Simulation summary

ordered Hf0.2Ti0.8Ru (space group No. 123) | DFT (r2SCAN) | average Bader charge of Hf 1.53 e | average Bader charge of Ti 1.45 e | average Bader charge of Ru -1.47 e
CaCO3·6H2O (space group No. 15) | r2SCAN+rVV10 | average Bader charge of Ca 1.67 e | average Bader charge of H 0.63 e | average Bader charge of C 2.36 e | average Bader charge of O -1.29 e